Computed values

Calculations on orthorhombic Ag7PdAl (Imm2) with DFT (LDA) (remark: doubtful: it includes the strain energy of another functional's geometry) yield a formation energy per atom of -0.07 eV/atom. Calculations on Cl substituting for O (next to 1 Ni) in NiBi2O6 (P42/mnm) (1 in 24) with r²SCAN+rVV10 yield a density of states within about 0.4 eV of the Fermi energy of 0.091 states/eV per atom, a degree of spin polarisation around EF of -18.19 %, a net magnetic moment of the simulation cell (spin only) of 7.952 Bohr magnetons and a largest local magnetic moment (spin contribution) of 1.655 Bohr magnetons.